Within r2SCAN meta-GGA, an O atom (bonded to 4 In; 3.86 Å from the defect) at interstitial H (charge -1; as a hydroxyl; nearest metals In at 2.3 Å, In at 2.6 Å, In at 2.7 Å, In at 2.9 Å and In at 3.0 Å) in In2O3 in the amorphous phase (remark: such values missed their lab check; a learned potential made the glass; metals trap two of the electrons, and in HSE06 such forms are almost never as stable as charge +1; includes a lasting rearrangement of the glass) is found to have a ¹⁷O quadrupolar coupling constant C_Q of -1.83 MHz and a η (EFG) of 0.59.
An O atom (bonded to 2 In, 1 Ga and 1 Zn; 3.97 Å from the defect) at interstitial H (charge +1; as a hydroxyl; nearest metals Zn at 2.3 Å, Zn at 2.4 Å, Ga at 2.8 Å, Zn at 3.1 Å and Ga at 3.2 Å) in non-crystalline In–Ga–Zn oxide with [In]:[Ga]:[Zn] = 1:1:2 was studied in r2SCAN meta-GGA (remark: such values missed their lab check; a learned potential made the glass), where its ¹⁷O quadrupolar coupling constant C_Q equals -1.96 MHz and its η (EFG) equals 0.35.
An O atom (bonded to 1 Ga and 3 Zn; 3.39 Å from the defect) at an O vacancy (charge +2; the missing O was bonded to 2 In and 1 Zn; nearest metals In at 2.3 Å, In at 2.5 Å, Zn at 2.8 Å, Ga at 2.9 Å and Ga at 3.0 Å) in amorphous In-Ga-Zn oxide (In:Ga:Zn = 2:1:3) was studied in r2SCAN meta-GGA (remark: such values missed their lab check; a learned potential made the glass), where its ¹⁷O quadrupolar coupling constant C_Q equals -3.05 MHz and its η (EFG) equals 0.88.
Within HSE06 on r2SCAN geometries, an O atom (bonded to 2 Ga and 1 Zn at 1.82 to 2.00 Å) (the lower in coupling of 2 such) in amorphous In-Ga-Zn oxide (In:Ga:Zn = 1:4:1) (defect-free, quenched sample 4) (remark: such values missed their lab check; a learned potential made the glass) is found to have a ¹⁷O quadrupolar coupling constant C_Q of 4.87 MHz.
An O atom (bonded to 2 In, 1 Ga and 1 Zn at 1.85 to 2.26 Å) in non-crystalline In–Ga–Zn oxide with [In]:[Ga]:[Zn] = 2:3:1 (defect-free, quenched sample 5) was studied in r2SCAN meta-GGA (remark: such values missed their lab check; a learned potential made the glass), where its ¹⁷O quadrupolar coupling constant C_Q equals 3.51 MHz and its η (EFG) equals 0.78.
An O atom (bonded to 2 Ga and 1 Zn; 2.90 Å from the defect) at an O vacancy (charge 0; the missing O was bonded to 2 Ga and 1 Zn; nearest metals Ga at 1.3 Å, Ga at 1.5 Å, Zn at 3.1 Å, Ga at 3.9 Å and In at 3.9 Å) in low-density non-crystalline InGaZnO4 (mass density 5.24 g/cm³) was studied in LAK on r2SCAN geometries (remark: such values missed their lab check; a learned potential made the glass), where its ¹⁷O quadrupolar coupling constant C_Q equals 3.89 MHz.
An O atom (bonded to 2 In and 1 Ga; to 3 In and 1 Ga without the defect; 3.10 Å from the defect) at interstitial H (charge -1; as H on metal; nearest metals In at 1.8 Å, In at 2.8 Å, Zn at 2.9 Å, Ga at 3.2 Å and In at 3.2 Å) in non-crystalline In–Ga–Zn oxide with [In]:[Ga]:[Zn] = 10:1:1 was studied in r2SCAN meta-GGA (remark: such values missed their lab check; a learned potential made the glass; usually not the lowest form at this charge; includes a lasting rearrangement of the glass), where its ¹⁷O quadrupolar coupling constant C_Q equals 3.85 MHz and its η (EFG) equals 0.56.
Within HSE06 on r2SCAN geometries, an O atom (bonded to 2 In and 1 Zn at 1.89 to 2.09 Å) in non-crystalline In–Ga–Zn oxide with [In]:[Ga]:[Zn] = 3:1:1 (defect-free, quenched sample 8) (remark: such values missed their lab check; a learned potential made the glass) is found to have a ¹⁷O quadrupolar coupling constant C_Q of 4.67 MHz.
An O atom (bonded to 2 In and 1 Ga; 3.54 Å from the defect) at an O vacancy holding one H (charge -1; as H on metal; the missing O was bonded to 1 In and 2 Ga; nearest metals Ga at 1.3 Å, Ga at 2.0 Å, In at 2.2 Å, Ga at 3.5 Å and Ga at 3.6 Å) in amorphous In-Ga mixed oxide with a molar In-to-Ga ratio of 1:5 was studied in r2SCAN meta-GGA (remark: such values missed their lab check; a learned potential made the glass; metals trap two of the electrons, and in HSE06 such forms are almost never as stable as charge +1), where its ¹⁷O quadrupolar coupling constant C_Q equals 1.92 MHz and its η (EFG) equals 0.79.
An O atom (bonded to 1 In, 1 Ga and 2 Zn; 3.59 Å from the defect) at an O vacancy (charge 0; the missing O was bonded to 1 In and 2 Ga; nearest metals Ga at 1.1 Å, Ga at 1.7 Å, In at 2.6 Å, In at 3.0 Å and Zn at 3.3 Å) in non-crystalline In–Ga–Zn oxide with [In]:[Ga]:[Zn] = 2:1:1 was studied in r2SCAN meta-GGA (remark: such values missed their lab check; a learned potential made the glass), where its ¹⁷O quadrupolar coupling constant C_Q equals 3.76 MHz and its η (EFG) equals 0.64.
An O atom (bonded to 3 In and 1 Ga; 2.79 Å from the defect) at an O vacancy holding one H (charge -1; as H on metal; the missing O was bonded to 2 In and 2 Ga; nearest metals In at 1.9 Å, Ga at 2.1 Å, In at 2.2 Å, Ga at 2.3 Å and Ga at 3.4 Å) in amorphous In-Ga oxide (In:Ga = 2:1) was studied in LAK on r2SCAN geometries (remark: such values missed their lab check; a learned potential made the glass; it may ionize in a larger cell; metals trap two of the electrons, and in HSE06 such forms are almost never as stable as charge +1; includes a lasting rearrangement of the glass), where its ¹⁷O quadrupolar coupling constant C_Q equals 2.91 MHz.
An O atom (bonded to 1 In, 1 Ga and 2 Zn; 3.78 Å from the defect) at an O vacancy with one H 2.2 Å away (charge -1; as H on metal; the missing O was bonded to 2 In and 1 Zn; the metals nearest to the vacant site are Zn at 1.7 Å, In at 2.0 Å, In at 2.4 Å, Zn at 2.9 Å and Ga at 3.5 Å) in amorphous In-Ga-Zn oxide (In:Ga:Zn = 2:1:2) was studied in HSE06 on r2SCAN geometries (remark: such values missed their lab check; a learned potential made the glass; metals trap two of the electrons, and in HSE06 such forms are almost never as stable as charge +1), where its ¹⁷O quadrupolar coupling constant C_Q equals -3.22 MHz.
An O atom (bonded to 2 Ga and 1 Zn; 3.74 Å from the defect) at an O vacancy (charge +2; the missing O was bonded to 3 Ga; nearest metals Ga at 1.8 Å, Ga at 2.4 Å, Ga at 2.6 Å, Ga at 2.9 Å and Ga at 3.3 Å) in amorphous Ga-Zn oxide (Ga:Zn = 5:1) was studied in r2SCAN meta-GGA (remark: such values missed their lab check; a learned potential made the glass; includes a lasting rearrangement of the glass), where its ¹⁷O quadrupolar coupling constant C_Q equals 5.51 MHz and its η (EFG) equals 0.70.
An O atom (bonded to 2 Ga and 1 Zn; to 2 Ga and 2 Zn without the defect; 2.98 Å from the defect) at interstitial H (charge -1; as H on metal; nearest metals Zn at 1.6 Å, Zn at 1.8 Å, Zn at 2.9 Å, In at 3.3 Å and Ga at 3.5 Å) in non-crystalline In–Ga–Zn oxide with [In]:[Ga]:[Zn] = 1:2:1 was studied in LAK on r2SCAN geometries (remark: such values missed their lab check; a learned potential made the glass; usually not the lowest form at this charge; includes a lasting rearrangement of the glass), where its ¹⁷O quadrupolar coupling constant C_Q equals 4.75 MHz.
Within LAK on r2SCAN geometries, an O atom (bonded to 2 Ga and 1 Zn; 3.44 Å from the defect) at interstitial H (charge -1; as H on metal; nearest metals Zn at 1.7 Å, Zn at 1.7 Å, Ga at 2.9 Å, Zn at 3.1 Å and Ga at 3.4 Å) in amorphous In-Ga-Zn oxide (In:Ga:Zn = 1:3:6) (remark: such values missed their lab check; a learned potential made the glass; usually not the lowest form at this charge) is found to have a ¹⁷O quadrupolar coupling constant C_Q of 4.99 MHz.
An O atom (neighbours Zn at 1.94 Å (which has 4 O), Ga at 1.99 Å (4 O), Zn at 2.09 Å (4 O), In at 2.16 Å (5 O); 2.35 Å from the defect) at an O vacancy holding one H (charge +1; as H on metal; the missing O was bonded to 2 Ga and 2 Zn; nearest metals Ga at 1.8 Å, Ga at 1.9 Å, Zn at 2.5 Å, Zn at 2.7 Å and Zn at 3.3 Å) in amorphous In-Ga-Zn oxide (In:Ga:Zn = 1:1:4) was studied in LAK on r2SCAN geometries (remark: such values missed their lab check; a learned potential made the glass; includes a lasting rearrangement of the glass), where its ¹⁷O quadrupolar coupling constant C_Q equals 2.24 MHz and its η (EFG) equals 0.74.
Within r2SCAN meta-GGA, an O atom (bonded to 1 In, 1 Ga and 2 Zn; 2.71 Å from the defect) at an O vacancy holding two H (charge 0; as two H on metals; the missing O was bonded to 2 In, 1 Ga and 1 Zn; nearest metals Zn at 2.1 Å, Ga at 2.1 Å, In at 2.2 Å, In at 2.3 Å and In at 3.4 Å) in amorphous In-Ga-Zn oxide (In:Ga:Zn = 5:1:3) (remark: such values missed their lab check; a learned potential made the glass) is found to have a ¹⁷O quadrupolar coupling constant C_Q of -2.53 MHz and a η (EFG) of 0.51.
An O atom (bonded to 2 In and 1 Ga; 2.81 Å from the defect) at interstitial H (charge -1; as a hydroxyl; nearest metals Ga at 2.4 Å, Ga at 2.5 Å, Ga at 2.6 Å, Ga at 2.6 Å and In at 2.8 Å) in amorphous In-Ga mixed oxide with a molar In-to-Ga ratio of 1:2 was studied in LAK on r2SCAN geometries (remark: such values missed their lab check; a learned potential made the glass; metals trap two of the electrons, and in HSE06 such forms are almost never as stable as charge +1; includes a lasting rearrangement of the glass), where its ¹⁷O quadrupolar coupling constant C_Q equals 5.07 MHz.
Within HSE06 on r2SCAN geometries, an O atom (bonded to 2 In and 2 Zn; 3.14 Å from the defect) at an O vacancy holding one H (charge +1; as H on metal; the missing O was bonded to 4 In; nearest metals In at 1.9 Å, In at 2.1 Å, In at 2.4 Å, In at 2.6 Å and In at 3.3 Å) in amorphous In-Zn mixed oxide with a molar In-to-Zn ratio of 2:1 (remark: such values missed their lab check; a learned potential made the glass) is found to have a ¹⁷O quadrupolar coupling constant C_Q of 2.46 MHz.
An O atom (bonded to 2 In, 1 Ga and 1 Zn; 3.96 Å from the defect) at interstitial H (charge -1; as H on metal; nearest metals In at 1.8 Å, In at 1.9 Å, In at 2.8 Å, Ga at 3.1 Å and In at 3.5 Å) in amorphous In-Ga-Zn oxide (In:Ga:Zn = 5:1:6) was studied in LAK on r2SCAN geometries (remark: such values missed their lab check; a learned potential made the glass; usually not the lowest form at this charge; includes a lasting rearrangement of the glass), where its ¹⁷O quadrupolar coupling constant C_Q equals 3.50 MHz.
Within r2SCAN meta-GGA, an O atom (bonded to 4 Zn; 3.17 Å from the defect) at an O vacancy (charge 0; the missing O was bonded to 4 Zn; nearest metals Zn at 1.7 Å, Zn at 1.7 Å, Zn at 1.8 Å, Zn at 2.4 Å and Zn at 3.2 Å) in amorphous In-Zn oxide (In:Zn = 1:5) (remark: such values missed their lab check; a learned potential made the glass) is found to have a ¹⁷O quadrupolar coupling constant C_Q of 2.66 MHz and a η (EFG) of 0.70.
Within LAK on r2SCAN geometries, an O atom (bonded to 4 Zn; 3.31 Å from the defect) at interstitial H (charge -1; as H on metal; nearest metals Zn at 1.6 Å, Zn at 1.7 Å, Zn at 2.7 Å, In at 2.9 Å and Zn at 3.2 Å) in amorphous In-Zn mixed oxide with a molar In-to-Zn ratio of 1:3 (remark: such values missed their lab check; a learned potential made the glass; usually not the lowest form at this charge; includes a lasting rearrangement of the glass) is found to have a ¹⁷O quadrupolar coupling constant C_Q of -1.51 MHz.
Within r2SCAN meta-GGA, an O atom (bonded to 1 Ga and 3 Zn; 3.92 Å from the defect) at interstitial H (charge -1; as a hydroxyl; nearest metals Zn at 2.5 Å, Zn at 2.6 Å, Zn at 2.7 Å, Zn at 2.8 Å and Zn at 2.9 Å) in amorphous Ga-Zn mixed oxide with a molar Ga-to-Zn ratio of 1:5 (remark: such values missed their lab check; a learned potential made the glass; metals trap two of the electrons, and in HSE06 such forms are almost never as stable as charge +1; includes a lasting rearrangement of the glass) is found to have a ¹⁷O quadrupolar coupling constant C_Q of 3.37 MHz and a η (EFG) of 0.87.
An O atom (bonded to 2 Ga; 2.90 Å from the defect) at an O vacancy with one H 2.3 Å away (charge -1; as H on metal; the missing O was bonded to 3 Ga; the metals nearest to the vacant site are Ga at 1.0 Å, Ga at 1.7 Å, Ga at 3.0 Å, Ga at 3.5 Å and Ga at 3.6 Å) in Ga2O3 in the amorphous phase was studied in LAK on r2SCAN geometries (remark: such values missed their lab check; a learned potential made the glass; metals trap two of the electrons; includes a lasting rearrangement of the glass), where its ¹⁷O quadrupolar coupling constant C_Q equals -4.67 MHz.